Calculated properties

1. Ga₀.₁₇Si₀.₁₂Se₀.₇₁ glass: r2SCAN+rVV10 (remark: a learned potential made the glass) gravimetric density 4.115 g cm⁻³, Young's modulus E 19.7 GPa, mean coordination number 2.73, mean bond length 2.370 Å, formation energy per atom (E_form) -0.365 eV/atom